We ran r2SCAN on SrCdCu2As2 [P-3m1] and found that its formation energy per atom is -0.5 eV atom⁻¹.